When orthorhombic ordered Hf₀.₅Ti₀.₅CoW (space group Imm2) is calculated with optB86b-vdW, the N(E) within ~0.2 eV of E_F is 1.260 states/eV per atom.
We ran HSE06 on triclinic ordered RuOI₀.₅Br₁.₅ (space group P1) and found that its N(E) within ~0.2 eV of E_F is 0.251 states/eV per atom.
We ran LDA on trigonal Ti₂Ru (space group P3̄m1) and found that its N(E) within ~0.2 eV of E_F is 1.475 states/eV per atom and its largest atomic spin magnetic moment is 0.000 μ_B.
We ran r²SCAN on tetragonal Au₃PtGa₄ (space group P4/mmm) and found that its N(E) within ~0.2 eV of E_F is 0.280 states/eV per atom.
When cubic MnPd₂Pb (space group Fm3̄m) is calculated with r²SCAN+SOC, the N(E) within ~0.2 eV of E_F is 0.441 states/eV per atom, the largest atomic spin magnetic moment is 4.231 μ_B and the largest magnitude of the atomic orbital moment μ_L is 0.008 μ_B.
When orthorhombic CaSc₂PdPt (space group Cmcm) is calculated with r²SCAN+rVV10, the N(E) within ~0.2 eV of E_F is 0.680 states/eV per atom.
When orthorhombic Hf₂O (space group Pnnm) is calculated with r²SCAN, the N(E) within ~0.2 eV of E_F is 0.268 states/eV per atom, the intraband plasma frequency ω_p (isotropic average) is 3.147 eV and the orientation-averaged ρλ product is 25.85 10⁻¹⁶ Ω m².
When orthorhombic MoAl₂Cu (space group Pmmm) (in the unit cell of MoPt₂Cu) is calculated with LDA, the N(E) within ~0.2 eV of E_F is 0.642 states/eV per atom and the mean magnitude of the group velocity on the Fermi surface is 4.368 10⁵ m/s.